Simulation summary

| crystal | space group | system | theory | remark | result |
|---|---|---|---|---|---|
| IrPt3Si4 | Pm | +3% shear strain between [001] and [010] | PBE | - | mean NN distance 2.420 angstrom; min. Pt–1NN distance 2.414 angstrom; longest Pt–X distance (X = first-shell neighbor) 2.996 angstrom |
| BiSbSe₃ | - | 2D slab, in-plane εxx = εyy = +2% | PBEsol | - | mean NN distance 2.862 angstrom; height difference Δz between the highest and lowest atoms 6.772 angstrom; min. Sb–1NN distance 2.807 angstrom; longest Sb–X distance (X = first-shell neighbor) 2.992 angstrom |
| Ge₄Si₇Sn₃ | Cm, monoclinic | (010) biaxial strain, ε∥ = +3.6%, ε⊥ = 0 | PBE | - | mean NN distance 2.508 angstrom; min. Sn–1NN distance 2.617 angstrom; longest Sn–X distance (X = first-shell neighbor) 2.891 angstrom |
| ordered Hf₀.₂₅Zr₀.₂₅Ti₀.₅Si₂ | C222, orthorhombic | applied [100]–[001] shear of +1.2% | PBEsol | - | mean NN distance 2.583 angstrom; min. Ti–1NN distance 2.607 angstrom; longest Ti–X distance (X = first-shell neighbor) 2.879 angstrom |
| CdScGaC2 | P-4m2 | on the lattice of MgScGaC2 | PBEsol | - | mean NN distance 2.268 angstrom; mean Cd-site bond distance (CN = 4) 2.278 angstrom |
| AlC₃Mo₄ | P6₃/mmc, hexagonal | lattice fixed to that of Nb₄AlC₃ | r2SCAN | - | mean NN distance 2.253 angstrom; average Mo-site bond length (first coordination sphere) 2.186 angstrom |
| BiFeLa₂O₆ | R-3, rhombohedral | under uniaxial strain of +1.6% in the [1-100] direction, other dimensions fixed | r2SCAN | - | mean NN distance 2.143 angstrom; min. O–1NN distance 2.040 angstrom; longest O–X distance (X = first-shell neighbor) 2.055 angstrom |
| ordered Mg₀.₅Zn₀.₅S₀.₅Se₀.₅ | P3m1, trigonal | (0001) biaxial strain, ε∥ = +3%, ε⊥ = 0 | PBE | - | mean NN distance 2.500 angstrom; min. S–1NN distance 2.498 angstrom; longest S–X distance (X = first-shell neighbor) 2.498 angstrom |
| WSnSe4 | Pmn21 | on the lattice of WSnS4 | rev-vdW-DF2 | - | mean NN distance 2.532 angstrom; average Se-site bond length (first coordination sphere) 2.598 angstrom |
| NbS₂Se₂W | - | 2D slab, in-plane εxx = εyy = -0.8% | PBE | - | mean NN distance 2.469 angstrom; height difference Δz between the highest and lowest atoms 3.276 angstrom; min. Se–1NN distance 2.553 angstrom; longest Se–X distance (X = first-shell neighbor) 2.607 angstrom |
| beta-pyrochlore CsO₆Os₂ | - | (001) plane strained biaxially by +3% | r2SCAN | doubtful | mean NN distance 2.061 angstrom; min. Os–1NN distance 1.921 angstrom |
| CdPTe3 | C2/m | +3.6% biaxial strain in the (001) plane, other dimensions held | PBE+D3(BJ) | - | mean NN distance 2.546 angstrom; min. Cd–1NN distance 3.045 angstrom; longest Cd–X distance (X = first-shell neighbor) 3.077 angstrom |